{"compound": "Cu3AsS4", "space_group": "P-43m", "system": "Zn replacing As, 1 out of 8", "method": "r2SCAN+SOC", "substitution energy [eV]": -1.29}
{"compound": "M-YTaO4 (110) surface", "space_group": "C2/c", "system": "14.2 Å thick film", "method": "LDA", "ionization potential [eV]": 5.63}
{"compound": "TaPd", "space_group": "P4/nmm", "system": "Mo replacing Ta, 1 out of 16", "method": "HSE06", "density of states within about 0.4 eV of the Fermi level [states/eV per atom]": 0.454}
{"compound": "HfCo2", "space_group": "Fd-3m", "method": "r2SCAN", "lattice constant a [Å]": 6.789, "experimental value": "a = 6.918 Å (C15 Cu2Mg type)"}
{"compound": "ZnBi2O4", "space_group": "C2/m", "system": "Pb replacing Bi, 1 out of 8", "method": "LDA", "remark": "doubtful: it includes the strain energy of another functional's geometry", "substitution energy [eV]": 0.86}
{"compound": "Ca2PtAs2", "system": "slab cut parallel to the (001) plane, thickness ≈ 10 Å, indices referred to the ordered cell", "method": "PBEsol", "work function [eV]": 4.25}
{"compound": "InCdBr3 (001) surface", "space_group": "Pnma", "system": "15.1 Å thick film", "method": "WC", "remark": "doubtful: it includes the strain energy of another functional's geometry", "surface energy [J/m2]": 0.08}
{"compound": "Co2Cu2Al (101) surface", "space_group": "I4/mmm", "system": "8.2 Å thick film", "method": "PBEsol", "calculated band gap [eV]": 0.00}
{"compound": "Mn3Al9Si", "space_group": "P63/mmc", "system": "Mo substituting for Mn, 1 in 6", "method": "r2SCAN+rVV10", "net spin moment of the cell [μB]": 8.988, "largest spin moment on one atom [μB]": 2.103}
{"compound": "Fe3Al2Si3", "space_group": "P-1", "system": "Hg replacing Al (15-fold site), 1 out of 8", "method": "PBEsol", "substitution energy [eV]": 2.17}
{"compound": "chalcopyrite ZnGeSb2", "space_group": "I-42d", "method": "PET-OMat-S (machine-learned potential)", "bulk modulus [GPa]": 43}
{"compound": "Pd6CuZn2 (100) surface", "space_group": "Fmmm", "system": "6.0 Å thick film", "method": "HSE06", "work function [eV]": 4.87}